Computed values

Sr2CaO2I2 (space group C2/m) by r2SCAN => B$_{0}$ 31 GPa
Pt$_{3}$AgCu$_{4}$ (space group P2/m) by EAM (force field) => B$_{0}$ 165 GPa